Simulation summary

With ωB97X-D3(BJ), we obtain for the gas-phase protolysis Rh(MeCp)(chd) + HCOOH → Rh(HCOO)(chd) + MeCpH (MeCpH: 1-methylcyclopentadiene, chd: 1,3-cyclohexadiene) a reaction entropy at 298 K and 1 bar of 18.8 J/(mol K) and a zero-point contribution to the reaction enthalpy of -3.1 kJ/mol.
Calculations on the gas-phase abstraction from the aluminum complex Al(N(CH₃)₂)3 by Cl, yielding Al(CH₃NCH₂)(N(CH₃)₂)2 and HCl with ωB97X-D3(BJ) yield a reaction entropy at 298 K and 1 bar of 44.2 J/(mol K) and a zero-point contribution to the reaction enthalpy of -18.7 kJ/mol.